clean InN(000-1)-2×2 with In adatoms, reaction H2O(g) → OH* + H* (dissociative adsorption; OH goes to the In adatom and H to the N rest atom) at an adatom and the nearest rest atom (bare In and bare N), 1.30 nm² cell | r²SCAN+rVV10 | O-In internuclear distance across the new bond in the optimized product structure 2.00 Å | H-N internuclear distance across the new bond in the optimized product structure 1.02 Å